Calculated properties

crystal  symmetry  system  method  remark  result
amorphous InGaZnO_x (In/Ga/Zn molar ratio 1/1/2)  -  Ga atom (bonded to 4 O; 3.06 Å from the defect) at interstitial H (charge +1; as a hydroxyl; nearest metals Ga at 2.5 Å, In at 2.7 Å, Zn at 2.7 Å, Zn at 2.7 Å and Zn at 2.9 Å)  r2SCAN  not checked against measurements; a learned potential made the glass; without the cell's charged background, about 0.2 eV higher per unit of positive charge; with the core hole its sign may differ  Ga 1s BE shift (initial state only) vs. mean Ga BE of the defect-free film 0.02 eV; initial-state gallium 1s core-electron binding energy minus that of the same atom without the defect 0.04 eV
the reaction Ru(hfac)2(CO)2* → Ru(CF3C(O)CC(CF3)O)(hfac)(CO)2* + H* on Ru(0001) precovered with 13.2 Al per nm²  -  1.59 nm² cell, hfac: hexafluoroacetylacetonate  optB88-vdW//rev-vdW-DF2  the same calculation in rev-vdW-DF2 missed its lab check on clean surfaces' barriers; the barrier may be too high, as the path starts above the reactants' lowest state; the surface itself rearranges; the layer rearranges into a higher form than its reference, and a lower one may exist; the search may have missed a lower arrangement of the layer  Ea,app (from the gas-phase reactant) -1.34 eV
amorphous gallium-zinc oxide (1:1 Ga:Zn)  -  Zn atom (neighbours O at 1.88, 1.94, 2.03 and 2.12 Å; nearest metal Ga at 2.81 Å; 2.55 Å from the defect) at an O vacancy (charge +2; the missing O was bonded to 1 Ga and 2 Zn; nearest metals Zn at 2.5 Å, Zn at 2.5 Å, Ga at 2.8 Å, Ga at 3.1 Å and Ga at 3.4 Å)  HSE06 on r²SCAN geometries  such values missed their lab check; a learned potential made the glass; includes a lasting rearrangement of the glass  ⁶⁷Zn NQCC (C_Q) 30.5 MHz; quadrupolar asymmetry parameter ηQ 0.62
α-cristobalite SiO2(101) with 4.9 single silanols per nm²  -  reaction O-H* + SiCl4 + NMe3 → O-SiCl3* + NMe3·HCl (first ligand exchange), 1.63 nm² cell  transition-state theory on HSE06-D3(BJ)//r²SCAN+rVV10 with a ωB97M-V cluster correction  r2SCAN+rVV10 missed its lab check on barriers; a lower path may exist  log10(k/s⁻¹) from the adsorbed state at 100 °C 1.3; log10(k/s⁻¹) from the adsorbed state at 200 °C 3.4; log10(k/s⁻¹) from the adsorbed state at 300 °C 4.8; log10(k/s⁻¹) from the adsorbed state at 400 °C 5.7
interstitial O near the interface of amorphous HfO2 on amorphous In2O3  -  5.0 Å into the amorphous In2O3 from interface 2, bonded to 2 In + 1 O at charge +2, bonded to 3 In at charge -2  HSE06  one site in one model; one charge is only metastable; the glass itself may hold the carrier; includes a wider rearrangement of the stack; the defect moves or rebonds away from this site; not converged with the cell's size; this method missed its lab check; includes rebonding  configuration-coordinate difference ΔQ between the 0 and -1 charge states 13.7 amu^½ Å
bare Cu(111)  -  C atom (in C10H14CuO4; bonded to O and 2 C; one of 4 alike) of the adsorbed product of the step Cu(acac)2 → Cu(acac)* + acac*, coverage 1.14 per nm²  r²SCAN+rVV10  the product may have lower forms  C-O bond distance 1.25 Å; C-C bond length (min) 1.44 Å; maximum bond distance r_max(C–C) 1.50 Å; vertical position with respect to the top non-H surface atom prior to adsorption 2.8 Å
single Cl atom inserted into amorphous TiN  -  one simulation cell, preferred (lowest-energy) site, with Ti at 2.34, 2.59, 2.66, 2.74, 2.75 Å, ZPE neglected  RPBE on rescaled r²SCAN geometries  not checked against measurements; the glass itself settled at a site, which makes this unsure; a site's energy may be too low, if the glass itself settled; a most stable site has a host atom moved to another place, and a lower one may have been missed; a learned potential made the glass  energy of solution per solute atom at the most favorable site with respect to gas-phase Cl2 -1.54 eV
clean Co(0001)  -  band of the rock of CH2 bonded to C and S (mixed with the rock of CH3 bonded to C; one mode per cell) at the reacting site after the step EtSH → SEt* + H* (EtSH dissociates at a bond to H), supercell cross-section 0.8 nm²  r²SCAN+rVV10  not checked against measurements; the product may have lower forms  out-of-plane IR intensity per cell 0.1 km/mol
monoclinic ZrO2  P21/c, monoclinic  Cd_{Zr} center, spin state with total moment 1 μB for defect charge +1 and 0 μB for defect charge 0  HSE06 + one-dimensional multiphonon theory  the same atoms are lower as another defect; the host also self-traps holes; from an extrapolated curve; near or past the s-wave limit, so it only shows fast capture; such values missed their lab check badly, and real capture can be far faster  direct NMP hole capture cross section, 300 K, charge state 0 1.2e-14 cm²; direct NMP hole capture cross section, 150 K, charge state 0 1.3e-14 cm²; direct NMP hole capture cross section, 450 K, charge state 0 1.1e-14 cm²; nonradiative hole capture coefficient at 300 K, direct multiphonon emission, for a centre initially in charge state 0 7.5e-08 cm³/s; thermal activation energy of σp near 300 K, hole capture by the defect in charge state 0 0.00 eV
F diffusion along the Σ13 (510)[001] symmetric tilt grain boundary in bcc Mo  -  -  RPBE  the same calculation in r2SCAN missed its lab check  Q ∥ [001] (incl. any defect formation) 0.54 eV; Q ∥ [1-50] (incl. any defect formation) 2.75 eV; activation energy difference relative to bulk diffusion, along the easiest direction -0.17 eV; difference between grain-boundary and bulk activation energies plus segregation energy (lowest-barrier direction) -2.88 eV
the third transition state in the aqueous oxidation of the Ge-Si bond of Ge(OH)3-SiH3 (a cluster model of SiGe) by H2O2 with F⁻  -  3 further explicit waters, etchant at 1 mol/L, its parts already together, multistep oxidation; at this point: Si-O forms and H transfer  B3LYP-D4/C-PCM  -  d(Ge–Si) for the bond to the leaving group 5.192 Å; magnitude of the unstable-mode frequency 559 1/cm
monoclinic HfO2  -  O_{i}-Zr_{Hf} pair, charge +1, spin 1/2, about C1 symmetry, nucleus: O with 3 Hf at 2.05 to 2.13 Å and 1 O at 2.29 Å, 2.29 Å from the atom with the most spin  r²SCAN on HSE06 geometries  this charge is never the stable one; in a test radical the isotropic part was over 25% off the all-electron value  isotropic ¹⁷O HFCC -27.6 MHz; uniaxial hyperfine constant b of the oxygen-17 nucleus (A∥ = a + 2b) -19.4 MHz
SiCl4(ads) on Si-terminated t-WSi2(112) (N precoverage = 7.2 nm⁻²)  -  cell cross-section 1.24 nm^2  optB88-vdW//rev-vdW-DF2  the same calculation in rev-vdW-DF2 missed its lab check on clean surfaces; the surface itself rearranges  adsorption energy E_ads (negative = bound) -0.66 eV; adsorption energy relative to that on the clean surface (positive = destabilized) -0.14 eV
Ti substituting for Mo at the coincidence interface of tetragonal MoSi2(110) with bcc Ta(110)  -  one impurity atom per 1.06 nm², near-coincidence match of 3:7 surface cells, in-plane rotation 24.7°, misfit accommodated by straining the tantalum 1.4% and -3.1%  PBEsol  the same calculation in r2SCAN missed its lab check; an idealized interface, with no sites tried inside the Ta; the conductor would break within itself first  Rice-Wang change in work of separation per solute atom, solute on the Ta fracture surface (negative if embrittling) 2.20 eV
Ti2AlN  P63/mmc, hexagonal  Zn diffusing by the vacancy mechanism, substituting for Al, as a complex with a vacant Al site  optB86b-vdW on r²SCAN geometries  the same calculation in r2SCAN missed its lab check; diffusion in real samples may be far faster  activation energy of diffusion with equilibrium vacancies, referenced to bulk Al 3.87 eV
AlMe2(OiPr) adsorbed on bare β-Si3N4(0001)  -  coverage 0.67 per nm², reacted: split into Al (on N), 2 × CH3 (on Si) and C3H7O (on Si), 2 Al-C and 1 Al-O bonds opened  r²SCAN+rVV10  not checked against measurements; counts from the monomer, though the vapour can be largely dimers; the surface is metastable, as it has a lower form; other products may be lower  ΔE_ads, reactive, from the gas phase (exothermic < 0) -7.83 eV
polar Pca2₁ phase of Hf0.5Zr0.5O2 with 6.25 cat.% La and 6.25 cat.% Ta  -  uniform switching through the tetragonal structure, (001) film, ε_biax = 0%, one quasirandom Hf14Zr14La2Ta2O64 cell  LDA  not checked against measurements; probably an upper bound  barrier height for polarization switching 39.2 meV per formula unit
corundum (Al2O3)  -  Si_{Al}-Cl_{O} pair, charge +1, spin 1/2, about C1 symmetry, nucleus: Al with 5 O at 1.78 to 2.01 Å and 1 Cl at 2.12 Å, 4.1 Å from the atom with the most spin  r²SCAN on HSE06 geometries  this charge is never the stable one; the isotropic part lacks core polarization  isotropic ²⁷Al HFCC 20.5 MHz; ²⁷Al dipolar hyperfine coupling b (A∥ = a_iso + 2b) 1.51 MHz
B-Nb2O5  -  Ag_{Nb} center  HSE06  -  distance between Ag and its nearest neighbor O in the -3 charge state 2.05 Å; distance of the Ag atom from the lattice site, charge -3 0.11 Å; distance between Ag and its nearest neighbor O in the -4 charge state 2.21 Å; distance of the Ag atom from the lattice site, charge -4 0.09 Å
Ti-site Hf in amorphous Ti38B25N37  -  averaged over sites  RPBE on r²SCAN geometries  not checked against measurements; a learned potential made the glass  E_sub with μ_Hf and μ_Ti set to the bulk elements 0.33 eV
aqueous cleavage of the Si-H bond of Si-H at a corner of a ten-atom cage cut from silicon and capped with H, as on a (111) face (a cluster model of silicon) by water (helped by NH3)  -  microsolvated by 3 extra waters, 1 mol/L etchant, associative route  B3LYP-D4/C-PCM  this method missed its lab check  rise in G at 25 °C evaluated between the same two points as the ωB97M-V barrier 133.9 kJ/mol
HfSiO4  I41/amd, tetragonal  W_{Si} center  r2SCAN  -  distance between W and its nearest neighbor O in the +2 charge state 1.76 Å; distance of the W atom from the lattice site, charge +2 0.00 Å; distance between W and its nearest neighbor O in the +1 charge state 1.81 Å; distance of the W atom from the lattice site, charge +1 0.00 Å; distance between W and its nearest neighbor O in the 0 charge state 1.85 Å; distance of the W atom from the lattice site, charge 0 0.04 Å
clean W(110)  -  C atom (bonded to H and 2 C, and to 3 W of the surface; one of 2 alike) of intact adsorbed MgCp2, surface coverage 0.88 nm⁻²  PBEsol ΔSCF on r²SCAN+rVV10 geometries  not checked against measurements; partly dissociated, with a bond stretched by over 18%  core-level C 1s binding-energy shift (relative to C bonded to H, 2 C and Mg in gaseous MgCp2, after adding the adsorbate-free surface's work function) -0.30 eV
gaseous AlC8H22N3 in the saturated vapor over solid Al2(NHtBu)2(NMe2)4  -  molecular crystal in the P21/c structure, primitive cell of 2 formula units  PBE0-D4//rev-vdW-DF2  the same calculation in rev-vdW-DF2 missed its lab check on differences between like compounds; melting and decomposition are ignored; this method overstates metal-organics' vapor pressures, on average over tenfold  vapour-phase mole fraction at the temperature where the vapour pressure reaches 1 Torr 1.4e-11
(110) surface of germanium with every outermost atom terminated by a single hydrogen atom  -  etch step (*Ge)(*GeH)Ge(OH)2 + H2O(g) + H2O(g) → (*Ge)Ge(OH)3 + *GeH2 + H2O(g) (H2O breaking the Ge-Ge chain bond, with a second H2O as the proton's relay; once the site has reacted with 1 H2O), supercell cross-section 1.36 nm²  rev-vdW-DF2//r²SCAN+rVV10  r2SCAN+rVV10 missed its lab check on barriers; a higher saddle may lie on the way; the saddle covers only a later part of the step  activation energy Ea with respect to the adsorbed reactant state 1.74 eV; TS energy relative to isolated reactants 0.79 eV
gas-phase dissociative electron attachment e⁻ + Zr(OMe)3(OSiMe3) → Zr(OMe)2(OSiMe3)⁻ + OCH3  -  -  B2GP-PLYP-D3(BJ)//ωB97X-D3(BJ)  not checked against measurements  0 K thermochemical threshold energy 4.56 eV
parallel bilayer of H-WTe2 on HfS2 midway between AbC AbA and AbC BcB stacking  -  sites labeled bottom to top, uppercase for anions and lowercase for cations, strained to the same lattice parameter  HSE06-D3(BJ) on r²SCAN+rVV10 geometries  not checked against measurements; rough, as the gap is nearly or fully closed; sensitive to the layer spacing, which this method didn't relax  energy relative to AbC AbA stacking 33.05 meV per unit cell
amorphous Ga-Zn oxide (Ga:Zn = 1:5)  -  Zn atom (bonded to 3 O and 1 H; to 3 O without the defect; 1.73 Å from the defect) at an O vacancy holding one H (charge -1; as H on metal; the missing O was bonded to 4 Zn; nearest metals Zn at 1.6 Å, Zn at 1.7 Å, Zn at 1.7 Å, Zn at 2.2 Å and Zn at 3.5 Å)  LAK on r²SCAN geometries  such values missed their lab check; a learned potential made the glass; metals trap two of the electrons, and in HSE06 such forms are almost never as stable as charge +1  ⁶⁷Zn NQCC (C_Q) -17.7 MHz
HfO2/SiO2 on Si0.75Ge0.25(001) strained to Si  -  interstitial H (charge 0; spin moment 1 μB; 1.4 Å into the amorphous SiO2 from the Si0.75Ge0.25/SiO2 interface at the channel's upper face; nearest its centre are H at 0.0 Å, Si at 1.5 Å and O at 2.5 Å) in a stack  PBEsol on HSE06 geometries  atoms' shifts narrowly missed their lab check; one small model of the interface; the alloy is an ordered stand-in  defect-induced Si 2p BE shift in the initial-state approximation (one atom, 1.5 Å from the defect center) -0.13 eV; mean initial-state O 1s core-level shift (CLS) in binding energy due to the defect for 2 atoms at 2.5 Å from its centre -0.03 eV; defect-induced Si 2p BE shift in the initial-state approximation (one atom, 3.0 Å from the defect center) -0.06 eV; defect-induced Ge 2p BE shift in the initial-state approximation (one atom, 3.1 Å from the defect center) 0.03 eV; defect-induced O 1s BE shift in the initial-state approximation (one atom, 3.2 Å from the defect center) 0.01 eV; defect-induced Si 2p BE shift in the initial-state approximation (one atom, 3.5 Å from the defect center) 0.00 eV
BN  F-43m, cubic  carbon on the boron site at the undissociated screw dislocation, b = 1/2⟨110⟩, ξ ∥ ⟨110⟩, lowest-energy core among those found, 10.2 Å of line per defect  HSE06 on r²SCAN geometries  the same calculation in r2SCAN missed its lab check in Si  binding energy to the dislocation (positive = attractive) for a mid-gap Fermi level, charge state -1 at the core and +1 in the bulk 1.04 eV; binding energy to the dislocation in charge state +1 (positive = attractive) 0.87 eV; binding energy to the dislocation in charge state -1 (positive = attractive) 5.54 eV
ScF3(100) at its fivefold site  -  ligand transfer F* + Sn(acac)2 → acac* + SnF(acac), which hands acac to a top Sc atom (originally bonded to 5 F), 1.62 nm^2 surface supercell  r²SCAN+rVV10  the product has a lower form  d_O-Sc (new bond, product) 2.23 Å
amorphous SiBCN (hydrogen content 8 at.%, cell composition Si28B24N54C8H10)  -  one Xe atom  r²SCAN on r²SCAN+rVV10 geometries  not checked against measurements; the glass is a bond-switching model; in some cells counted from a lower form of the glass  ΔE_sol (free gas → lowest-energy site, negative if exothermic, median over 5 cells) 0.22 eV